Simulation summary

1. Ni2PtRu(110) surface [P4/mmm], d_slab = 5.6 Å: DFT-LDA calculated band gap Eg 0.00 eV